compound	space group	system	method	computed gap between the highest occupied and lowest unoccupied levels [eV]
Pb4S3Se	#10	neutral v_{S} center (site 2 of 3), cell size N_atoms = 32	r2SCAN+SOC	0.000
In7GaP6As2	#156	Pb_{In} center (site 7 of 7), 1 out of 21	DFT (PBEsol)	0.000
Sn5Si7	#25	-	DFT (r2SCAN)	0.000
cubic palladium diselenide	-	Pb_{Pd} center, 25% Pb substitution	hybrid DFT (HSE06)	0.000
CsGaBiH	#156	-	DFT (PBEsol)	0.000
CuHg2InSe4	#8	neutral v_{In} center, cell size N_atoms = 32	OFR2	0.000
delta-gallium selenide	-	Cd_{Ga} center (site 2 of 4), 4.17% Cd substitution	rVV10	0.000
B4P3As	#156	neutral P_{B} center (site 1 of 4), cell size N_atoms = 32	hybrid DFT (HSE06)	0.000
SnGe5	P63mc	neutral Li interstitial, 48-atom cell	hybrid DFT (HSE06)	0.000
copper indium telluride	#31	neutral Cu_{i} center, cell size N_atoms = 32	hybrid DFT (HSE06)	0.000
zirconium triselenide	#11	Sn_{Se} center (site 2 of 3), 1 out of 24	HSE06+D3(BJ)	0.000
Ga2AlBP4	#156	Si_{P} center (next to 1 Al and 3 Ga), 1 out of 16	hybrid DFT (HSE06)	0.000